First-principles data

The N-O pair (N_Si–O_i) in silicon (total magnetic moment 1 μB for q = 0 and 0 μB for q = -1) was studied in HSE06 (remark: such values missed their lab check), where its relaxation energy in charge state 0, from the equilibrium geometry of charge state -1 equals 0.29 eV, its Huang–Rhys factor in charge state 0, starting from the geometry of charge state -1 equals 13, its effective vibrational energy ħΩ of the charge 0 state along the 0/-1 configuration coordinate equals 22 meV, its relaxation energy in charge state -1, from the equilibrium geometry of charge state 0 equals 0.20 eV, its Huang–Rhys factor in charge state -1, starting from the geometry of charge state 0 equals 9.8 and its effective vibrational energy ħΩ of the charge -1 state along the 0/-1 configuration coordinate equals 21 meV.
Within r²SCAN, Ti on Si's site next to a vacancy of N in β-Si3N4 (P63/m) (on the N site with 3 Si neighbours at a mean 1.74 Å, net spin 1 μB at charge -2 and 2 μB at charge -3) (remark: the spin is unsure; such barriers missed their lab check, and real ones can be far lower) is found to have a classical thermal barrier for electron capture from the 1D configuration-coordinate model, starting charge state -2 of 0.12 eV and a Marcus barrier for electron capture in charge state -2 of 0.12 eV.
Within r²SCAN, cubic cadmium telluride (No. 216) (biaxial tension, εxx = εyy, σzz = 0, z ⊥ (100)) is found to have an initial biaxial modulus of 40 GPa.
a single W adatom on a 1-ML pseudomorphic Ru overlayer on Ir(111) was studied in RPBE (remark: not checked against measurements; the added element's arrangement is assumed), where its Ed (hopping, easiest direction) equals 0.602 eV.
Se on Si's site near the interface of pseudomorphic Si0.75Ge0.25 on Si(001) (2.1 Å into the Si0.75Ge0.25 from interface 1, at a site bonded to 4 Si) was studied in HSE06 (remark: one site in one model; this method missed its lab check), where its effective correlation energy U_eff at charge state +1 equals 0.35 eV.
Within HSE06, the N-Sc pair (N_O–Sc_Zr) in monoclinic zirconia (No. 14) (charge +1, spin 1/2, on the O site with 3 Zr at a mean 2.09 Å, about C1 symmetry, nucleus: N with 1 O at 1.38 Å, 1 Sc at 2.13 Å and 1 Zr at 2.25 Å, part of the defect and with the most spin) is found to have a ¹⁴N isotropic hyperfine coupling constant of 31.8 MHz, a ¹⁴N anisotropic hyperfine constant b (A∥ = a + 2b) of 40.0 MHz, a ¹⁴N quadrupole coupling constant e²qQ/h of -7.22 MHz, an asymmetry parameter η of 0.48, a spin-up minus spin-down electron count in the atom's Voronoi cell of 0.787 electrons and a s-projected spin magnetization within the atom's PAW sphere of 0.021 electrons.
Within LAK on r2SCAN geometries, an O atom (bonded to 4 In; to 3 In and 1 Ga without the defect; 2.51 Å from the defect) at interstitial H (charge -1; as a hydroxyl; nearest metals In at 2.5 Å, In at 2.5 Å, In at 2.6 Å, In at 2.8 Å and In at 3.2 Å) in amorphous In-Ga-O with In:Ga = 3:1 (remark: such values missed their lab check; a learned potential made the glass; metals trap two of the electrons, and in HSE06 such forms are almost never as stable as charge +1; includes a lasting rearrangement of the glass) is found to have a ¹⁷O QCC (C_Q) of 1.70 MHz.
Within PBEsol, the band of the bend of OH bonded to Al and Hf (the higher in wavenumber of 2 such; one mode per cell) at the reacting site after the step O-H* + AlEt3 → O-AlEt2* + C2H6 on hydroxylated m-HfO2(-111) surface (OH coverage: 2.3 nm⁻² terminal, 2.3 nm⁻² bridging) (in-plane cell area of 1.3 nm²) (remark: such values missed their lab check in r2SCAN+rVV10; the product may have lower forms) is found to have a harm. freq. of 917 cm^-1.
The Ti-O pair (Ti_Si–O_i) in 4H-silicon carbide (4H polytype, charge -1, spin 1/2, on the quasi-cubic site of Si, about Cs symmetry, nucleus: O with 1 C at 1.40 Å, 1 Si at 1.62 Å and 1 Ti at 1.95 Å, part of the defect, 1.95 Å from the atom with the most spin) was studied in PBEsol on HSE06 geometries (remark: this charge is never the stable one; sensitive to the k-mesh), where its a_iso(¹⁷O) equals -20.1 MHz, its ¹⁷O anisotropic HFCC A_aniso (A∥ = A_iso + 2A_aniso) equals -0.50 MHz, its eQV_zz/h at the ¹⁷O nucleus equals -6.74 MHz and its spin-up minus spin-down electron count in the atom's Voronoi cell equals 0.006 electrons.
cubic copper(I) iodide (No. 216) (stretched along [110], otherwise unconstrained) was studied in r²SCAN (remark: not checked against measurements; in r2SCAN an instability sets in before the peak), where its engineering strain corresponding to the ideal tensile strength equals 20 %.
A surface N atom (bonded to 3 Ga, and to Ta of the adsorbate; 0.1 Å above the adsorbate-free surface's top heavy atom; one of 2 alike) beside intact adsorbed TaCl5 on bare GaN(10-10) surface (θ = 1.01 nm⁻²) was studied in r2SCAN ΔSCF on r2SCAN+rVV10 geometries (remark: its lab check passed, but had no case like this; partly dissociated, with a bond stretched by over 18%), where its EB(N 1s) (adsorbate-free surface E_vac = 0, calibrated to one experimental line) equals 402.04 eV, its N 1s chemical shift referenced to the substrate's own N 1s line equals 0.25 eV, its ΔBE_initial(N 1s) vs. substrate peak equals 0.37 eV and its final-state (screening) contribution to the N 1s binding energy shift from the substrate line equals -0.12 eV.
Within HSE06 ΔSCF on r2SCAN+rVV10 geometries, an N atom (in C2H6N; bonded to H and 2 C, and to Al of the surface) of reacted Sn(NMe2)4 (split into C4H12N2Sn (on Al and N), C2H6N (on Al and N) and C2H6N (on Al)) on bare AlN(10-10) surface (θ = 0.59 nm⁻²) (remark: its lab check passed, but had no case like this; other products may be lower) is found to have an EB(N 1s) (adsorbate-free surface E_vac = 0, calibrated to one experimental line) of 405.36 eV and a N 1s chemical shift referenced to the substrate's own N 1s line of 4.24 eV.
Within r2SCAN ΔSCF, C on O's site next to interstitial K in alpha-quartz SiO2 (P3221) (charge -1, atom: C with 3 Si at 1.75 to 1.76 Å, part of the defect) (remark: such values missed their lab check) is found to have a C 1s core-level shift with respect to C_Si in the 0 charge state of -11.40 eV, an initial-state C 1s binding-energy shift with respect to the C_Si defect with charge 0 of -10.27 eV and a core-hole screening contribution to the C 1s binding-energy shift with respect to substitutional C_Si with charge 0 of -1.13 eV.
H diffusion toward the bulk at the Rh(100) surface (weakest-bound adatom at 15.5 H/nm² coverage (9 per cell), other adatoms staying on the surface, most stable surface site → most stable site within 2.15 Å below the surface, tunneling neglected) was studied in r2SCAN+rVV10 + harmonic transition-state theory on rescaled rev-vdW-DF2 geometries and vibrations (remark: not checked against measurements), where its decimal logarithm of the rate constant k in reciprocal seconds at 200 °C equals 3.3, its decimal logarithm of the rate constant k in reciprocal seconds at 300 °C equals 5.0 and its decimal logarithm of the rate constant k in reciprocal seconds at 400 °C equals 6.2.
The reaction SiHCl3(g) → SiHCl2* + Cl* (dissociative adsorption; SiHCl2 goes to the Ge atom and Cl to the Sn atom) at the two atoms of one dimer (bare Ge and bare Sn) on otherwise H-covered Ge(001)-2×1 (2.56 nm² cell) was studied in RPBE//r2SCAN+rVV10 (remark: r2SCAN+rVV10 missed its lab check on barriers), where its surface reaction barrier from the adsorbed reactant, E_act equals 0.59 eV, its relative energy of the transition state (zero = separated reactants) equals 0.85 eV, its energy barrier of the reverse step equals 1.31 eV and its energetic span δE, max(Ej − Ei) with state j after state i equals 0.85 eV.
Within rev-vdW-DF2, the Sb_B–H_ad complex in free-standing monolayer h-BN (remark: depends on the cell's size; not checked against measurements) is found to have a formation energy when neutral (from solid Sb, H2 gas and α-B) of 5.01 eV.